Simulation summary

freestanding ZrO₂ membrane with (010) faces and 6 cation layers, derived from the polar oIII polymorph (Pca2_1), polar axis c, with 1 HF taken up on each face per 27 Å² cell by r2SCAN+rVV10 (remark: not checked against measurements; sensitive to the arrangement of H) → abs(E_vac(top face) − E_vac(bottom face)) 0.00 eV, Δ(E_vac − E_VBM) relative to the bare film (bulk VBM, mean of the two faces) 0.55 eV
slab model of the tetragonal HfO₂ (110) surface (P42/nmc, free-standing, 6 cation layers), indexed on a 3.6 × 3.6 × 5.2 Å cell, with 3 H2O taken up on each face per 26 Å² cell by LDA on r2SCAN+rVV10 geometries (remark: not checked against measurements; some molecules are loosely bound and turn easily; sensitive to the arrangement of H) → abs(E_vac(top face) − E_vac(bottom face)) 0.01 eV